Calculated properties

Compound & System & Theory & Remark & Activation barrier from the adsorbed reactant [eV] & Energy of the transition state less that on the clean surface, both relative to the gas [eV] \\
\hline
reaction Ru(hfac)2(CO)2* → Ru(hfac)2(CO)* + CO* on Ru(0001) precovered with 3.8 CO per nm² & 1.59 nm² cell, hfac: hexafluoroacetylacetonate & r2SCAN+rVV10//rev-vdW-DF2 & the same calculation in rev-vdW-DF2 missed its lab check on clean surfaces' barriers & 0.14 & 0.26 \\